DFT results

Calculations on the reaction [C11H19O2]* + RuO4 → [C11H19O2]O2RuO2* at a full inhibitor layer of 2,2,6,6-tetramethyl-3,5-heptanedione (enol) (bound by Hthd + OH* → C11H19O2* + H2O; 1.4 per nm²), less one molecule per cell, on amorphous SiO2 surface with an OH density of 4.1 nm⁻² (1.45 nm² supercell, gas pressure 10 Pa) with transition-state theory on HSE06-D3(BJ)//r2SCAN+rVV10 (remark: not checked against measurements; an unconfirmed saddle; one patch of a glass that a learned potential made; other bonds change too; the product can fall back, so it assumes a further step that takes 1 s; the slab has a lower form; with estimated vibrations) yield a log10 of the net turnover frequency in s⁻¹ at 150 °C, neglecting competing reactions of 2.0, a log10 of the net turnover frequency in s⁻¹ at 250 °C, neglecting competing reactions of 1.7 and a log10 of the net turnover frequency in s⁻¹ at 350 °C, neglecting competing reactions of 1.5.